{"formula": "BaCaZr2O6", "sg": "I4mm", "xc": "HSE06 hybrid DFT", "calculated least direct gap [eV]": 4.89}
{"formula": "TlPt2S3", "sg": "P-3m1", "xc": "r2SCAN meta-GGA", "lattice thermal conductivity along a at 300 K by the Boltzmann equation in r2SCAN [W/(m K)]": 3.11, "lattice thermal conductivity along b at 300 K by the Boltzmann equation in r2SCAN [W/(m K)]": 3.11, "lattice thermal conductivity along c at 300 K by the Boltzmann equation in r2SCAN [W/(m K)]": 0.36, "free path beyond which half of the heat is carried at 300 K by the Boltzmann equation in r2SCAN [nm]": 18.0, "mean lattice thermal conductivity with one isotope of each element at 300 K by the Boltzmann equation in r2SCAN [W/(m K)]": 2.23, "share of the heat-carrying phonons' scattering that is by four-phonon collisions at 300 K by the Boltzmann equation in r2SCAN [%]": 11.2}
{"formula": "HfZr2N", "sg": "Immm", "case": "spin-orbit: if heavy", "xc": "Eliashberg theory (on r2SCAN's linear response, with PBEsol's spin-orbit correction)", "coherence length without defects in r2SCAN, with any correction for spin-orbit coupling [nm]": 4531, "product of λ and the phonons' mean square energy in r2SCAN, with any correction for spin-orbit coupling [meV²]": 243}
{"formula": "Ba2Cu(AsO4)2", "sg": "C2/m", "xc": "r2SCAN meta-GGA", "volume [Å³/atom]": 17}
{"formula": "Y6CN2", "sg": "C2/m", "case": "(0 0 1) surface plane", "xc": "r2SCAN meta-GGA", "work function [eV]": 4.0}
{"formula": "CuGaSiSe4", "sg": "I-4", "xc": "HSE06 hybrid DFT", "calculated least direct gap [eV]": 2.63, "calculated band gap with spin-orbit coupling [eV]": 2.53}
{"formula": "BaSi", "sg": "Cmcm", "case": "spin-orbit: if heavy", "xc": "r2SCAN meta-GGA", "phonon-limited resistivity at 300 K along the best direction [μΩ cm]": 34.29, "ratio of the highest to the lowest resistivity by direction": 4.91, "phonon-limited resistivity at 77 K by Ziman's formula in r2SCAN, with any correction for spin-orbit coupling [μΩ cm]": 11.21, "rise of the phonon-limited resistivity with temperature at 300 K in r2SCAN, with any correction for spin-orbit coupling [% per K]": 0.363, "Drude lifetime of the electrons at 300 K in r2SCAN, with any correction for spin-orbit coupling [fs]": 24.0, "plasma energy in r2SCAN, with any correction for spin-orbit coupling [eV]": 1.71}
{"formula": "CuSn2As3", "sg": "Cc", "xc": "DFT (PBEsol)", "density [g/cm³]": 5.76, "energy above competing phases [meV/atom]": 28, "states at Fermi level [per eV per atom]": 0.06}
{"formula": "Ag2InBSe4", "sg": "I-4", "xc": "r2SCANh", "remark": "without LO-TO splitting", "top optical phonon [cm-1]": 544}
{"formula": "MgNi4O8", "sg": "Imm2", "case": "temperature: 300", "xc": "r2SCAN+U", "remark": "without scattering by spins", "lattice thermal conductivity in its best direction at 300 K by the Boltzmann equation in r2SCAN+U [W/(m K)]": 20.57, "mean lattice thermal conductivity with one isotope of each element at 300 K by the Boltzmann equation in r2SCAN+U [W/(m K)]": 18.37, "lattice thermal conductivity along a at 300 K by the Boltzmann equation in r2SCAN+U [W/(m K)]": 17.32, "lattice thermal conductivity along b at 300 K by the Boltzmann equation in r2SCAN+U [W/(m K)]": 20.57, "lattice thermal conductivity along c at 300 K by the Boltzmann equation in r2SCAN+U [W/(m K)]": 16.34}
{"formula": "CaMgZnP2", "sg": "P3m1", "xc": "r2SCAN+rVV10", "calculated band gap [eV]": 1.5}
{"formula": "Hf3SnO8", "sg": "P2", "xc": "r2SCAN meta-GGA", "lattice thermal conductivity along a at 300 K by the Boltzmann equation in r2SCAN [W/(m K)]": 13.00, "lattice thermal conductivity along b at 300 K by the Boltzmann equation in r2SCAN [W/(m K)]": 8.49, "lattice thermal conductivity along c at 300 K by the Boltzmann equation in r2SCAN [W/(m K)]": 12.73, "free path beyond which half of the heat is carried at 300 K by the Boltzmann equation in r2SCAN [nm]": 58.7, "mean lattice thermal conductivity with one isotope of each element at 300 K by the Boltzmann equation in r2SCAN [W/(m K)]": 11.48, "share of the heat-carrying phonons' scattering that is by four-phonon collisions at 300 K by the Boltzmann equation in r2SCAN [%]": 2.8}
{"formula": "CaTi(BO3)2", "sg": "R-3", "xc": "r2SCAN meta-GGA", "lattice thermal conductivity along a at 300 K by the Boltzmann equation in r2SCAN [W/(m K)]": 9.96, "lattice thermal conductivity along b at 300 K by the Boltzmann equation in r2SCAN [W/(m K)]": 9.96, "lattice thermal conductivity along c at 300 K by the Boltzmann equation in r2SCAN [W/(m K)]": 5.91, "free path beyond which half of the heat is carried at 300 K by the Boltzmann equation in r2SCAN [nm]": 22.4, "mean lattice thermal conductivity with one isotope of each element at 300 K by the Boltzmann equation in r2SCAN [W/(m K)]": 8.73, "share of the heat-carrying phonons' scattering that is by four-phonon collisions at 300 K by the Boltzmann equation in r2SCAN [%]": 4.8}
{"formula": "BaS2", "sg": "C2/c", "case": "(1 1 1) surface plane", "xc": "r2SCAN+rVV10", "surface energy [J/m2]": 0.5}
{"formula": "Sc2S", "sg": "P4/nmm", "xc": "r2SCAN meta-GGA", "root-mean-square Fermi velocity [10⁵ m/s]": 3.79, "plasma frequency along a [eV]": 3.16, "plasma frequency along b [eV]": 3.16, "plasma frequency along c [eV]": 2.12}
{"formula": "lanarkite-type Pb2MoO5", "case": "(1 1 0) surface plane", "xc": "r2SCAN meta-GGA", "surface energy [J/m2]": 0.3}
{"formula": "KSrN4", "sg": "C2/m", "xc": "r2SCAN+rVV10, from the Fermi surface", "mean plasma frequency [eV]": 1.51}
{"formula": "Li2Ni2Si", "sg": "R-3m", "xc": "DFT (PBEsol)", "shear modulus [GPa]": 66, "Young's modulus [GPa]": 157}
{"formula": "Zr2NiRu", "sg": "Fm-3m", "xc": "r2SCAN meta-GGA", "largest atomic moment [μB]": 0.50, "magnetisation [T]": 0.00, "size of the spin polarisation at Fermi level [%]": 0.00, "lead of parallel spins over the best other order [meV per magnetic atom]": -13}
{"formula": "KC3O5N4H", "sg": "P-1", "xc": "r2SCAN+rVV10", "net moment [μB/atom]": 0.0}
{"formula": "Cu2HgGeTe3Se", "sg": "Cm", "xc": "HSE06 hybrid DFT", "calculated least direct gap [eV]": 0.39}
{"formula": "Pd2Ge", "sg": "Pnma", "xc": "r2SCAN, with independent particles", "film's extinction coefficient k at 248 nm": 1.97, "film's refractive index n at 248 nm": 1.86}
{"formula": "Hg2CdZnS4", "sg": "I-4", "case": "temperature: 600, bands: hse06, carriers: electrons, doping: 19", "xc": "phonons at Γ and the response to a field (r2SCAN+rVV10)", "static permittivity, as AMSET was given it": 14.2, "polar phonon's effective energy [meV]": 24}
{"formula": "RbAg3Te2", "sg": "C2/m", "xc": "HSE06 hybrid DFT", "calculated least direct gap [eV]": 1.01}